Simulation summary

1. LaPt$_{2}$Ga$_{5}$ [Immm]: r2SCAN first-neighbor distance r(Pt–Ga) 2.39 Å, first-neighbor distance r(La–Pt) 3.32 Å
2. ZrNiIn5 [P4/mmm]: r2SCAN first-neighbor distance r(Ni–In) 2.68 Å, In–In nearest-neighbor distance 2.92 Å, first-neighbor distance r(Zr–In) 3.14 Å